DFT results

- ZrIr5P in P4/mmm: r2SCAN G 144 GPa, modulus of elasticity 371 GPa, Poisson's ratio 0.29, density 17.1 g/cm³, incompressibility K 290 GPa, universal anisotropic index 0.28